First-principles data

* InGaZnO4 (R3m), N substituting for O (next to 3 In and 1 Zn), 25% N: GGA-PBEsol total spin magnetic moment of the cell 1 μB, largest local spin magnetic moment μ_spin 0.576 μB
* InGa2N3 (P6_3mc), oxygen atom occupying a nitrogen lattice site (ON) (next to 1 Ga and 3 In), site fraction 1/18: GGA-PBEsol length of lattice vector a 3.290 Å, c lattice constant 16.33 Å, mean distance between the dopant and its 4 nearest neighbours 2.112 Å, relative change in mean atomic volume 0.492 %